Computed values

Crystal  Case  Method  Remark  Result
amorphous InGaZnO4  O atom (bonded to 2 Ga and 1 Zn; 3.91 Å from the defect) at an O vacancy (charge +2; the missing O was bonded to 2 Ga and 1 Zn; nearest metals Zn at 1.9 Å, Ga at 2.1 Å, Ga at 2.7 Å, In at 3.6 Å and Ga at 3.8 Å)  r²SCAN  such values missed their lab check; a learned potential made the glass; includes a lasting rearrangement of the glass  C_Q (e²qQ/h) of ¹⁷O 4.62 MHz; η_Q 0.63
amorphous phase of In-Ga-Zn-O with 1:1:2 cation stoichiometry  O atom (bonded to 1 In and 3 Zn; 3.90 Å from the defect) at an O vacancy holding two H (charge +2; as one H on metal and a hydroxyl; the missing O was bonded to 1 In, 1 Ga and 2 Zn; nearest metals In at 2.0 Å, Zn at 2.2 Å, Zn at 2.4 Å, Ga at 2.6 Å and Zn at 3.5 Å)  LAK on r2SCAN geometries  such values missed their lab check; a learned potential made the glass; includes a lasting rearrangement of the glass  C_Q (e²qQ/h) of ¹⁷O -0.82 MHz
amorphous phase of In-Ga-Zn-O with 3:1:2 cation stoichiometry  O atom (bonded to 1 In, 2 Ga and 1 Zn at 1.88 to 2.35 Å), undefected host, quenched structure no. 4  r²SCAN  such values missed their lab check; a learned potential made the glass  C_Q (e²qQ/h) of ¹⁷O 2.47 MHz; η_Q 0.84
amorphous phase of In-Ga-Zn-O with 3:1:1 cation stoichiometry  O atom (bonded to 2 In and 1 Ga; 2.65 Å from the defect) at an O vacancy (charge +2; the missing O was bonded to 3 In; nearest metals In at 2.6 Å, In at 2.6 Å, In at 2.7 Å, In at 3.1 Å and In at 3.5 Å)  HSE06 on r2SCAN geometries  such values missed their lab check; a learned potential made the glass  C_Q (e²qQ/h) of ¹⁷O 4.95 MHz
amorphous phase of In-Ga-Zn-O with 5:1:6 cation stoichiometry  O atom (bonded to 1 In, 1 Ga and 1 Zn at 1.79 to 2.11 Å), undefected host, quenched structure no. 2  r²SCAN  such values missed their lab check; a learned potential made the glass  C_Q (e²qQ/h) of ¹⁷O 3.19 MHz; η_Q 0.52
a-In-Zn-O (cation ratio In:Zn = 2:1)  O atom (bonded to 1 In and 3 Zn; 3.23 Å from the defect) at an O vacancy (charge 0; the missing O was bonded to 2 In and 2 Zn; nearest metals In at 1.7 Å, Zn at 2.2 Å, In at 2.4 Å, Zn at 2.6 Å and Zn at 3.3 Å)  HSE06 on r2SCAN geometries  such values missed their lab check; a learned potential made the glass  C_Q (e²qQ/h) of ¹⁷O -1.72 MHz
a-In-Zn-O (cation ratio In:Zn = 1:3)  O atom (bonded to 1 In and 3 Zn; 3.39 Å from the defect) at an O vacancy holding one H (charge -1; as H on metal; the missing O was bonded to 1 In and 3 Zn; nearest metals Zn at 2.0 Å, Zn at 2.1 Å, Zn at 2.4 Å, In at 2.5 Å and Zn at 3.1 Å)  LAK on r2SCAN geometries  such values missed their lab check; a learned potential made the glass; it may ionize in a larger cell; metals trap two of the electrons, and in HSE06 such forms are almost never as stable as charge +1; includes a lasting rearrangement of the glass  C_Q (e²qQ/h) of ¹⁷O 2.05 MHz
amorphous In-Ga-Zn oxide (In:Ga:Zn = 2:3:1)  O atom (bonded to 1 In and 2 Ga; 2.45 Å from the defect) at interstitial H (charge -1; as H on metal; nearest metals Ga at 1.6 Å, In at 2.2 Å, Ga at 3.0 Å, Zn at 3.0 Å and Ga at 3.3 Å)  LAK on r2SCAN geometries  such values missed their lab check; a learned potential made the glass; usually not the lowest form at this charge; includes a lasting rearrangement of the glass  C_Q (e²qQ/h) of ¹⁷O 4.53 MHz
a-In-Zn-O (cation ratio In:Zn = 1:5)  O atom (bonded to 3 In and 1 Zn; 3.73 Å from the defect) at interstitial H (charge -1; as a hydroxyl; nearest metals Zn at 2.4 Å, Zn at 2.5 Å, Zn at 2.5 Å, Zn at 2.5 Å and Zn at 2.6 Å)  r²SCAN  such values missed their lab check; a learned potential made the glass; it may ionize in a larger cell; metals trap two of the electrons, and in HSE06 such forms are almost never as stable as charge +1  C_Q (e²qQ/h) of ¹⁷O 3.36 MHz; η_Q 0.85
amorphous phase of In-Ga-Zn-O with 5:1:3 cation stoichiometry  O atom (bonded to 2 In and 2 Zn; 3.04 Å from the defect) at an O vacancy (charge 0; the missing O was bonded to 2 In and 2 Zn; nearest metals Zn at 1.7 Å, Zn at 1.8 Å, In at 2.4 Å, In at 2.7 Å and Zn at 2.7 Å)  LAK on r2SCAN geometries  such values missed their lab check; a learned potential made the glass  C_Q (e²qQ/h) of ¹⁷O -1.75 MHz
Ga2O3 (amorphous)  O atom (bonded to 3 Ga at 1.83 to 1.90 Å) (the lower in coupling of 2 such), undefected host, quenched structure no. 4  HSE06 on r2SCAN geometries  such values missed their lab check; a learned potential made the glass  C_Q (e²qQ/h) of ¹⁷O 5.12 MHz
amorphous phase of In-Ga-Zn-O with 2:1:1 cation stoichiometry  O atom (bonded to 1 In and 3 Zn; to 1 In and 2 Zn without the defect; 3.60 Å from the defect) at an O vacancy holding one H (charge -1; as H on metal; the missing O was bonded to 3 In and 1 Zn; nearest metals Zn at 1.8 Å, In at 2.2 Å, In at 2.7 Å, In at 2.8 Å and In at 3.4 Å)  r²SCAN  such values missed their lab check; a learned potential made the glass; it may ionize in a larger cell; metals trap two of the electrons, and in HSE06 such forms are almost never as stable as charge +1  C_Q (e²qQ/h) of ¹⁷O -2.52 MHz; η_Q 0.83
amorphous phase of In-Ga-Zn-O with 1:3:2 cation stoichiometry  O atom (bonded to 2 Ga and 1 Zn at 1.83 to 2.00 Å), undefected host, quenched structure no. 1  r2SCAN with semicore states  such values missed their lab check; a learned potential made the glass  C_Q (e²qQ/h) of ¹⁷O -6.33 MHz
amorphous phase of In-Ga-Zn-O with 2:2:1 cation stoichiometry  O atom (bonded to 3 In at 2.05 to 2.12 Å), undefected host, quenched structure no. 8  HSE06 on r2SCAN geometries  such values missed their lab check; a learned potential made the glass  C_Q (e²qQ/h) of ¹⁷O -3.42 MHz
amorphous In-Ga-Zn oxide (In:Ga:Zn = 4:2:3)  O atom (bonded to 1 In, 1 Ga and 2 Zn; 3.78 Å from the defect) at an O vacancy holding two H (charge +2; as one H on metal and a hydroxyl; the missing O was bonded to 3 In and 1 Zn; nearest metals In at 2.0 Å, Zn at 2.1 Å, In at 2.3 Å, In at 2.7 Å and Ga at 3.1 Å)  HSE06 on r2SCAN geometries  such values missed their lab check; a learned potential made the glass  C_Q (e²qQ/h) of ¹⁷O 1.76 MHz
amorphous In-Ga oxide (In:Ga = 3:1)  O atom (bonded to 4 In and 1 Ga; 2.63 Å from the defect) at interstitial H (charge -1; as H on metal; nearest metals Ga at 1.7 Å, In at 1.7 Å, Ga at 2.6 Å, In at 2.9 Å and In at 3.4 Å)  HSE06 on r2SCAN geometries  such values missed their lab check; a learned potential made the glass; usually not the lowest form at this charge; includes a lasting rearrangement of the glass  C_Q (e²qQ/h) of ¹⁷O 1.89 MHz